{"compound": "cubic molybdenum (Mo)", "space_group": "Im-3m", "system": "O_i–S_Mo defect pair, pair at 2.39 Å in a cell of 108 lattice sites, no bridging host atoms, 5 Mo in the first shell of O", "method": "DFT-r2SCAN", "off-center displacement of S [Å]": 1.00}